Calculated properties

Formula & Space group & Case & Method & Remark & Result \\
\hline
Hf$_{2}$V$_{2}$CN$_{3}$ & Pmm2 & - & OFR2 & - & mean density of states in a window of roughly ±0.2 eV centred on E$_{F}$ 0.644 states/eV per atom; DOS spin polarization near E$_{F}$ 23.05 %; largest single-site spin moment (m$_{max}$) 1.147 Bohr magnetons \\
NbF$_{2}$Cl$_{2}$ & P2/c & under 4.5 GPa & DFT (PBEsol) & - & mean density of states in a window of roughly ±0.2 eV centred on E$_{F}$ 0.969 states/eV per atom \\
Zr$_{4}$SnC$_{2}$Sb & P$\bar{6}$m2 & - & HSE06 hybrid DFT & - & mean density of states in a window of roughly ±0.2 eV centred on E$_{F}$ 0.380 states/eV per atom \\
Fe$_{2}$CoMn$_{3}$ & P2/m & - & r2SCAN meta-GGA & not the ground state; doubtful & mean density of states in a window of roughly ±0.2 eV centred on E$_{F}$ 1.373 states/eV per atom \\